First-principles data

formula  system  functional  remark  C_Q(¹⁷O) [MHz]  electric-field-gradient (EFG) asymmetry η
a-InGaZnO4 (low density, 5.53 g/cc)  O atom (bonded to 2 In and 2 Ga; 3.88 Å from the defect) at an O vacancy holding two H (charge +2; as one H on metal and a hydroxyl; the missing O was bonded to 2 In, 1 Ga and 1 Zn; nearest metals Ga at 1.7 Å, Zn at 2.0 Å, In at 2.6 Å, In at 2.9 Å and Ga at 3.1 Å)  DFT-r2SCAN  such values missed their lab check; a learned potential made the glass  -2.46  0.65